Calculations on an arsenic-for-sulfur substitution (As_S) in β-GaS [#194] with r²SCAN+rVV10 with HSE06 band edges yield an ε(0/1−) − Ev of 0.52 eV and an Ec − ε(0/1−) of 1.88 eV.
Calculations on the (11-21) surface of ZrRhSn [P-62m] (ending in half a plane of Rh over Sn) with r²SCAN yield a workfunction of 4.4 eV.
With r²SCAN with HSE06 band edges, we obtain for Al on Zn's site in SrZnSn(PO4)2 [P-1] (in the growth that favours it most) a defect formation energy at the valence band maximum (q = +1) of -1.57 eV, a defect formation energy at the valence band maximum (q = 0) of 1.38 eV and a defect formation energy at the valence band maximum (q = -1) of 5.82 eV.
With r²SCAN, we obtain for a Sr3Pd2Ag2Ge4(114) slab [#71] (terminated by Ge over Ge and SrAg) a workfunction of 3.5 eV.